Computed values

| crystal | symmetry | measured | method | net spin moment [Bohr magnetons per atom] |
|---|---|---|---|---|
| Tl3(SeO3)F | R3m | - | r2SCAN+rVV10 | 0.00 |
| full-Heusler Co₂VSn | - | saturation moment per atom = 0.302 μB (L2_1 Heusler) | DFT (r2SCAN) | 0.75 |
| Rb₂PdC₂ | Pbcn, No. 60 | - | r2SCAN+rVV10 | 0.00 |
| KCuCdS₂ | I4̄m2, No. 119 | - | DFT (r2SCAN) | 0.00 |